DFT results

Q: What does DFT-r2SCAN give for ScNb2Os4Al [#123]?
A: The net magnetic moment is 0.0 μB/atom.